Simulation summary

The (110) surface of Ta2WRu (P4/mmm) (11.2 Å film) was studied in r2SCAN+SOC, where its work function equals 4.73 eV.
Within GGA-PBEsol, the strontium hafnium ruthenium oxide Sr2HfRuO6 (I4/m, no. 87) is found to have a volume of 12.7 Å³ per atom.